First-principles data

compound, symmetry, method, remark, result
O3-sodium cobalt oxide, R-3m, GGA-PBE, -, calculated energy gap 0.90 eV
CaAl2S4, I-4, r²SCAN, doubtful, directional harmonic mean hole mass ⟨1/m_h*⟩⁻¹ 1.110 mₑ